DFT results

r²SCAN+rVV10 run on (011)-oriented NaBaPS4 surface (P2_1/m, monoclinic) finished: surface energy = 0.24 J/m²
r²SCAN run on LiSrAs (Pnma), (210) surface finished: surface energy = 0.71 J/m²
r²SCAN run on (20-3)-oriented AgBi5S8 surface (C2/m, monoclinic) (remark: may be polar) finished: surface energy = 0.36 J/m²
r²SCAN run on (2-1-14)-oriented LiCaCoF6 surface (P-31c, trigonal), NM calculation finished: surface energy = 0.81 J/m²
r²SCAN run on (110)-oriented MoMn2B4 surface (Immm, orthorhombic) finished: surface energy = 2.15 J/m²
r²SCAN run on (010)-oriented Cs2BeO2 surface (P2_1/c, monoclinic) finished: surface energy = 0.20 J/m²
r²SCAN+rVV10 run on (111)-oriented AgFe2GaTe4 surface (I-42m, tetragonal) (remark: may be polar) finished: surface energy = 0.52 J/m²
r²SCAN run on Bi2(SO3)2(SO4) (C2/c, monoclinic), (010) surface finished: surface energy = 0.25 J/m²
r²SCAN run on (20-1)-oriented Zr2CoGe2 surface (C2/m, monoclinic) finished: surface energy = 1.57 J/m²
r²SCAN run on (101)-oriented NaP5 surface (Pnma, orthorhombic) finished: surface energy = 0.46 J/m²
r²SCAN run on (001)-oriented SrRuSi surface (P4/nmm, tetragonal) finished: surface energy = 0.28 J/m²
r²SCAN run on (101)-oriented Zr2Ir surface (I4/mcm, tetragonal) finished: surface energy = 1.87 J/m²